| compound | case | method | remark | E_B(O 1s) − ⟨E_B(O 1s, defect-free film)⟩ [eV] |
|---|---|---|---|---|
| amorphous InGaZnO4 | O atom (neighbours Ga at 1.89 Å (which has 4 O), Ga at 2.04 Å (5 O), Zn at 2.08 Å (4 O), Zn at 2.16 Å (4 O); 3.71 Å from the defect) at an O vacancy (charge +2; the missing O was bonded to 1 Ga and 2 Zn; nearest metals Zn at 2.3 Å, Zn at 3.0 Å, Ga at 3.4 Å, Zn at 3.5 Å and Ga at 3.6 Å) | LAK ΔSCF on r2SCAN geometries | not checked against measurements; a learned potential made the glass; includes a lasting rearrangement of the glass; without the cell's charged background, about 0.2 eV higher per unit of positive charge | 0.72 |